Calculated properties

[PET-OMat-S+D3(BJ) (machine-learned potential)] triclinic Hg2ZnSe3 (space group #1): Debye temperature Θ_D from the average sound velocity = 175.2 K
[rev-vdW-DF2] orthorhombic Al2CuPtRu2 (space group #65), Ru(Cu) (q = 0), 24-atom simulation cell, with respect to the elemental phases (remark: doubtful: it includes the strain energy of another functional's geometry): formation enthalpy = 0.6 eV
[r2SCAN] tetragonal Sn2Ag2La (space group #139): mean density of states in a window of roughly ±0.4 eV centred on E_F = 0.269 states/eV per atom
[r²SCAN+rVV10] monoclinic PtSn4S3Se7 (space group #8): average volume per atom = 25 Å³/atom
[r²SCAN+D3(BJ)-ATM] Pt4Ag (space group R-3m), (10-11) surface, 9.5 Å film: mean density of states in a window of roughly ±0.2 eV centred on E_F = 1.264 states/eV per atom
[r²SCAN+D3(BJ)] tetragonal VOF (space group #92), (001) slab, 12.1 Å slab: IP = 3.9 eV
[optPBE-vdW] tetragonal AlNi8 (space group #139), (001) slab, 5.2 Å slab: mean density of states in a window of roughly ±0.2 eV centred on E_F = 1.656 states/eV per atom, near-E_F spin polarization = -64.06 %, maximum local spin moment = 0.561 μB
[EV93] VW3N4 (space group Pmm2): mean density of states in a window of roughly ±0.4 eV centred on E_F = 0.526 states/eV per atom
[r2SCAN] orthorhombic Al5Zn2Ba (space group #71), (100) slab, 10.6 Å slab: mean density of states in a window of roughly ±0.2 eV centred on E_F = 0.345 states/eV per atom
[rMGGAC] tetragonal SnAs (space group #107), (100) slab, 9.9 Å slab: mean density of states in a window of roughly ±0.2 eV centred on E_F = 0.614 states/eV per atom
[HSE06] trigonal WNbTa2C2 (space group #156), Va(Ta) (q = 0) (site 1 of 2), 24-site supercell: mean density of states in a window of roughly ±0.4 eV centred on E_F = 0.277 states/eV per atom
[PBEsol] MgHoSn (space group I4/mmm): net spin moment = 1.2 μ_B/atom